{"compound": "Al4 Ga3 Sr1", "space_group": "P4/mmm, tetragonal", "system": "tin dopant on an aluminum site, 1-in-16 replacement", "method": "PBEsol", "remark": "doubtful", "substitution energy [eV]": 0.41}
{"compound": "L10 CoPt", "space_group": "P4/mmm", "system": "Cd substituting for Co, 1 in 16", "method": "PBEsol", "substitution energy [eV]": 0.26}
{"compound": "Nb1 Pt2", "space_group": "Immm, orthorhombic", "system": "cadmium dopant on a platinum site, 1-in-18 replacement", "method": "LAK", "remark": "doubtful: it includes the strain energy of another functional's geometry", "substitution energy [eV]": 1.31}
{"compound": "S5 Te1 Ti3", "space_group": "P3m1, trigonal", "system": "phosphorus dopant on a tellurium site, 1-in-4 replacement", "method": "MACE-MPA-0 (machine-learned potential)", "remark": "doubtful: it includes the strain energy of another functional's geometry", "substitution energy [eV]": 0.66}
{"compound": "Ge1 Si5", "space_group": "Pm, monoclinic", "system": "aluminum dopant on a germanium site, 1-in-8 replacement", "method": "OFR2", "remark": "doubtful: it includes the strain energy of another functional's geometry", "substitution energy [eV]": 0.51}
{"compound": "Se2 Te5 Zn7", "space_group": "Cm, monoclinic", "system": "antimony dopant on a tellurium site (site 1 of 5), 1-in-15 replacement", "method": "PBEsol", "substitution energy [eV]": 1.45}
{"compound": "Ca1 Cu4 P2", "space_group": "R-3m, rhombohedral", "system": "lead dopant on a copper site (6-fold site), 1-in-16 replacement", "method": "HSE06", "substitution energy [eV]": 2.83}
{"compound": "SiGe", "space_group": "Imm2", "system": "S substituting for Ge (next to 4 Si), 1 in 16", "method": "LDA", "remark": "doubtful: it includes the strain energy of another functional's geometry", "substitution energy [eV]": 0.86}
{"compound": "O4 Sc2 Zn1", "space_group": "R3m, rhombohedral", "system": "nitrogen dopant on an oxygen site (site 2 of 4), 1-in-16 replacement", "method": "PBEsol", "substitution energy [eV]": 5.46}
{"compound": "Cu3Au-type PtNi3", "system": "copper dopant on a nickel site, 1-in-24 replacement", "method": "HSE06", "remark": "doubtful: the cell isn't fully relaxed", "substitution energy [eV]": -0.43}
{"compound": "Sc8As3PSe4", "space_group": "R-3m", "system": "Cl substituting for Se (site 1 of 2), 1 in 8", "method": "r2SCAN+SOC", "substitution energy [eV]": 0.61}
{"compound": "Ag2Zn7", "space_group": "P-31m", "system": "Cd substituting for Ag, 1 in 6", "method": "PET-OMat-S (machine-learned potential)", "substitution energy [eV]": 0.30}
{"compound": "Ir1 Ru1", "space_group": "I41/amd, tetragonal", "system": "gold dopant on an iridium site, 1-in-16 replacement", "method": "PBEsol", "remark": "doubtful", "substitution energy [eV]": 1.25}
{"compound": "Mg1 Ni4 Sc1", "space_group": "F-43m, cubic", "system": "zinc dopant on a nickel site, 1-in-16 replacement", "method": "rVV10", "remark": "doubtful: it includes the strain energy of another functional's geometry", "substitution energy [eV]": 0.07}
{"compound": "rock-salt MgSe", "system": "tin dopant on a selenium site, 1-in-27 replacement", "method": "PBEsol", "remark": "doubtful", "substitution energy [eV]": 4.52}
{"compound": "Nb1 S3 Se5 W3", "space_group": "P3m1, trigonal", "system": "chlorine dopant on a sulfur site (site 1 of 3), 1-in-9 replacement", "method": "r2SCAN+D3(BJ)", "substitution energy [eV]": 1.05}